* C on an interstitial site of the asymmetric 53° grain boundary (12,-10,-2,3)/(-4,-6,10,13) of hcp Ru, site no. 50 of 123 in order of increasing energy from a machine-learning potential, 0.77 solutes per nm²: r²SCAN + Landauer transport (remark: this method missed its lab check on pure metals' clean boundaries) specific resistance added to the clean boundary's 0.020 fΩ m², specific resistance 0.807 fΩ m², mean electron reflection probability (incident from the (12 -10 -2 3) grain) 52.6 %, mean electron reflection probability (incident from the (-4 -6 10 13) grain) 59.7 %, Landauer conductance per area 0.6956 ×10¹⁵ S/m²